According to SevenNet-0 (machine-learned potential), Cd(Fe) (next to 8 Fe) in Fe11Si5 [#221] (on 1 of 22 sublattice sites) has a substitutional energy of 2.70 eV.